the relaxation of a second structure type (r2SCAN) run on NaInO2 (sodium indate) (space group R-3m, #166) finished: DFT energy gap change ΔE_g (initial phase → chalcopyrite) = -0.76 eV, volume change on transformation to the chalcopyrite structure = 24.8 %
the relaxation of a second structure type (r2SCAN) run on ScRbTe2 (space group R-3m, #166) finished: DFT energy gap change ΔE_g (initial phase → chalcopyrite) = 1.19 eV, volume change on transformation to the chalcopyrite structure = 26.1 %